PBEsol gives MoTeO<sub>4</sub> (#65) a calculated density of 6.274 g/cm3, a mean nearest-neighbour (NN) spacing of 2.041 Å, a lattice parameter along the a axis of 6.798 Å, a b-axis length of 6.801 Å, a lattice parameter c of 3.292 Å and a mean distance d<sub>avg</sub> of the 6 nearest atoms from the Mo site of 2.033 Å.
rev-vdW-DF2 gives RuAsI (#187) a calculated density of 7.439 g/cm3, a mean nearest-neighbour (NN) spacing of 2.617 Å, a lattice parameter along the a axis of 3.561 Å, a lattice parameter c of 12.31 Å and a mean distance d<sub>avg</sub> of the 6 nearest atoms from the Ru site of 2.617 Å.
PBE predicts that PbSiC2 (P3m1) has a calculated density of 7.457 g/cm3, a mean nearest-neighbour (NN) spacing of 2.025 Å, a lattice parameter along the a axis of 3.422 Å, a lattice parameter c of 17.08 Å and a mean distance d<sub>avg</sub> of the 4 nearest atoms from the Pb site of 2.215 Å.
r2SCAN gives rock salt LiBr a calculated density of 3.550 g/cm3, a mean nearest-neighbour (NN) spacing of 2.728 Å, a lattice parameter along the a axis of 5.457 Å and a mean distance d<sub>avg</sub> of the 6 nearest atoms from the Br site of 2.728 Å. Measurements on it find a density of 3.4703 g/cm³ (NaCl structure, 295 K) and a = 5.49 Å (NaCl structure, x-ray diffraction).
PBE+D3(BJ) gives SnS<sub>2</sub> (#122) a calculated density of 3.834 g/cm3, a mean nearest-neighbour (NN) spacing of 2.424 Å, a lattice parameter along the a axis of 5.491 Å, a lattice parameter c of 10.51 Å and a d<sub>min</sub>(Sn–any atom) of 2.424 Å. Measurements on SnS2 (hexagonal, P-3m1) find a density of 4.5 g/cm³.
PBEsol gives ZrGe<sub>2</sub>O<sub>6</sub> (#21) a calculated density of 3.146 g/cm3, a mean nearest-neighbour (NN) spacing of 1.776 Å, a lattice parameter along the a axis of 5.473 Å, a b-axis length of 10.25 Å, a lattice parameter c of 6.257 Å and a mean distance d<sub>avg</sub> of the 4 nearest atoms from the Zr site of 1.933 Å.
rev-vdW-DF2 gives Hf2SSeTe2 (P3m1) a calculated density of 7.599 g/cm3, a mean nearest-neighbour (NN) spacing of 2.755 Å, a lattice parameter along the a axis of 3.691 Å, a lattice parameter c of 13.39 Å and a mean distance d<sub>avg</sub> of the 6 nearest atoms from the Hf site of 2.767 Å.
PBE+D3(BJ) gives AsSbSeTe2 (Cm) a calculated density of 6.450 g/cm3, a mean nearest-neighbour (NN) spacing of 2.848 Å, a lattice parameter along the a axis of 19.25 Å, a b-axis length of 4.067 Å, a lattice parameter c of 7.041 Å and a conventional unit-cell parameter β of 97.26 deg.
PBEsol gives RuPb<sub>2</sub> (#136) a calculated density of 11.17 g/cm3, a mean nearest-neighbour (NN) spacing of 2.659 Å, a lattice parameter along the a axis of 6.738 Å, a lattice parameter c of 3.375 Å and a mean distance d<sub>avg</sub> of the 6 nearest atoms from the Pb site of 3.099 Å.
PBEsol predicts that SmNiFeIn2 (I-4m2) has a calculated density of 8.070 g/cm3, a mean nearest-neighbour (NN) spacing of 2.699 Å, a lattice parameter along the a axis of 4.232 Å, a lattice parameter c of 11.36 Å and a mean distance d<sub>avg</sub> of the 4 nearest atoms from the In site of 2.544 Å.
PBE predicts that RhAuGe2 (Pmn21) has a calculated density of 10.83 g/cm3, a mean nearest-neighbour (NN) spacing of 2.514 Å, a lattice parameter along the a axis of 3.717 Å, a b-axis length of 5.840 Å, a lattice parameter c of 6.288 Å and a mean distance d<sub>avg</sub> of the 10 nearest atoms from the Rh site of 2.778 Å.
rev-vdW-DF2 predicts that BN (#187) (initial structure: WC type) has a calculated density of 3.489 g/cm3, a mean nearest-neighbour (NN) spacing of 1.812 Å, a lattice parameter along the a axis of 2.472 Å, a lattice parameter c of 2.232 Å and a d<sub>min</sub>(B–any atom) of 1.812 Å. In the lab, BN (cubic, zincblende, F-43m) shows a density of 3.48 g/cm³ (theoretical density).